[r²SCAN] AuZrSc2N (space group P4/mmm), 197Au Mössbauer effect: quadrupole splitting (Au) = 0.14 mm/s, field gradient Vzz (Au) = 1.35 ×10²¹ V/m², field gradient's asymmetry (Au) = 0.00
[r2SCAN + SOC] Mn3SiN (space group Cmcm): orbital moments (spins along [1 −0.30 0], N) = -0.004 μB
[r²SCAN] Zn15Au2Ba2 (space group R-3m), 197Au Mössbauer effect: quadrupole splitting (Au) = 1.10 mm/s, field gradient Vzz (Au) = 10.3 ×10²¹ V/m², field gradient's asymmetry (Au) = 0.00
[r²SCAN] LaIrB (space group Cmce), 193Ir Mössbauer spectrum: quadrupole splitting (Ir) = 7.55 mm/s, field gradient Vzz (Ir) = 42.6 ×10²¹ V/m², field gradient's asymmetry (Ir) = 0.98
[r2SCAN+rVV10 and r2SCAN] SnGa4Sb2Te (space group I-42m): hole polaron mass = 0.32 m_e
[r2SCAN + SOC] RuFe3Y2 (space group P63/mmc): magnetic anisotropy constant = -0.70 MJ/m³, magnetic anisotropy energy = -0.15 meV per magnetic atom
[r²SCAN] Sc3Mg2In (space group P-3m1): Curie Weiss temperature = 24 K
[r²SCAN] ordered Cs0.5Rb1.5OsO4 (space group P-3m1): quadrupole coupling size (Os) = 38.5 MHz, highest NQR line (Os) = 19.3 MHz
[r²SCAN] Ag7SeF5 (space group Cmcm): field gradient Vzz (Se) = -7.13 ×10²¹ V/m², field gradient's asymmetry (Se) = 0.31
[r2SCAN with HSE06 band edges] TiSn3O8 (space group Immm), Nb on Ti's site (remark: further charges may be stable): transition level above valence band (+1/0) = 3.05 eV, transition level below conduction band (+1/0) = 0.72 eV
[r2SCAN+rVV10] IrPbF7 (space group P-1): field gradient Vzz (Ir) = 37.7 ×10²¹ V/m², field gradient's asymmetry (Ir) = 0.14, quadrupole coupling size (Ir) = 743 MHz, highest NQR line (Ir) = 373 MHz
[r²SCAN] ZnBe3Se4 (space group P-43m) (remark: signs depend on the cell's orientation): Pockels coefficient (r41) = -0.29 pm/V